DFT results

| Formula | System | Functional | Remark | Quadrupole coupling C_Q of ⁶⁷Zn [MHz] |
|---|---|---|---|---|
| low-density amorphous InGaZnO4 (5.53 g/cm³) | Zn atom (bonded to 4 O; 3.21 Å from the defect) at an O vacancy holding two H (charge +2; as one H on metal and a hydroxyl; the missing O was bonded to 1 In, 1 Ga and 1 Zn; nearest metals Zn at 1.9 Å, In at 2.1 Å, Ga at 2.7 Å, Zn at 3.4 Å and Zn at 3.4 Å) | LAK on r2SCAN geometries | such values missed their lab check; a learned potential made the glass | 7.2 |